cubic Rb₂CaMgF₆ (#225) by rev-vdW-DF2 → volume per atom 16 A^3/atom
orthorhombic Al₃PAs₂ (#44), ε_biax = +1.5% in the (001) plane by DFT-PBEsol → volume per atom 22 A^3/atom
monoclinic In₃GaAlP₅ (#8) by r²SCAN+SOC → volume per atom 23 A^3/atom
tetragonal Ba₂Mg₂As₂O (#139) by MACE-MPA-0 (machine-learned potential) → volume per atom 24 A^3/atom
cubic Mg₃Sr (#225) by rSCAN → volume per atom 28 A^3/atom
hexagonal RbAlPH (#186), ε_biax = -3% in the (0001) plane by SCAN → volume per atom 21 A^3/atom
rhombohedral Ga₅Al₂As₄Sb₃ (#160), ε_biax = -1.5% in the (10-10) plane by DFT-HSE06 → volume per atom 25 A^3/atom
tetragonal PtCu₂In (#123) by DFT-r2SCAN → volume per atom 15 A^3/atom
rhombohedral MgZnSe₂ (#166), ε_biax = -3.6% in the (10-10) plane by SCAN+rVV10 → volume per atom 19 A^3/atom
Mo₂AlC MAX phase by r²SCAN+SOC → volume per atom 13 A^3/atom
monoclinic Ga₄AlAs₃N₂ (#5), under 8 GPa pressure by DFT-HSE06 → volume per atom 16 A^3/atom
CdHg4STe4 (Imm2) by DFT-r2SCAN → volume per atom 33 A^3/atom
tetragonal Zr₅Co (#123) by r²SCAN+rVV10 → volume per atom 20 A^3/atom
Ca2SnGeSe4 (P2/m), -1.5% biaxial strain in the (001) plane by MACE-MPA-0 (machine-learned potential) → volume per atom 26 A^3/atom
rhombohedral GaInBi₂ (#160) by DFT-HSE06 → volume per atom 35 A^3/atom
trigonal InAl₂P₃ (#156), under 3 GPa pressure by GFN1-xTB (tight binding) → volume per atom 22 A^3/atom
orthorhombic TaRhPt (#44) by DFT-PBEsol → volume per atom 15 A^3/atom
cubic BaSrCrTaO₆ (#216), under 4 GPa pressure by MACE-MPA-0 (machine-learned potential) (remark: not the ground state) → volume per atom 13 A^3/atom
monoclinic LaScNi₂Ga₂ (#12) by DFT-r2SCAN → volume per atom 18 A^3/atom
Ga4TeSe3 (Pm) by r²SCAN+D3(BJ) → volume per atom 26 A^3/atom
monoclinic Pd₃Pt₅B₄ (#8) by MACE-MPA-0 (machine-learned potential) (remark: doubtful: it relaxed to a cell whose proportions differ from the given one's by over 8%) → volume per atom 13 A^3/atom
rhombohedral Zr₂WMo₃ (#166) by rev-vdW-DF2 → volume per atom 18 A^3/atom
tetragonal Zn₄S₃Se (#115) by DFT-r2SCAN → volume per atom 20 A^3/atom
monoclinic MgHgTeSe (#8) by SevenNet-0 (machine-learned potential) → volume per atom 32 A^3/atom